Computed values

| Formula | Case | Functional | Remark | Mean initial-state Mo 3d binding-energy shift (relative to the mean line inside the monolayer MoS2) [eV] | Lowest initial-state Mo 3d binding-energy shift (relative to the mean line inside the monolayer MoS2) [eV] | Highest initial-state Mo 3d binding-energy shift (relative to the mean line inside the monolayer MoS2) [eV] |
|---|---|---|---|---|---|---|
| monolayer MoS2 capped with amorphous Al2O3 | model's 16 Mo atoms bonded to six S in the monolayer MoS2 in a stack | PBEsol on HSE06+D3(BJ) geometries | atoms' shifts narrowly missed their lab check; one small model of the interface | 0.00 | -0.03 | 0.03 |